First-principles data

amorphous oxide of In and Ga in the atomic ratio 1:5, O atom (bonded to 3 Ga; 2.62 Å from the defect) at interstitial H (charge +1; as a hydroxyl; nearest metals Ga at 2.5 Å, In at 2.6 Å, Ga at 2.6 Å, In at 2.6 Å and Ga at 2.7 Å)
functional: r²SCAN
remark: such values missed their lab check; a learned potential made the glass
NQCC C_Q for ¹⁷O: 5.35 MHz
EFG tensor asymmetry: 0.88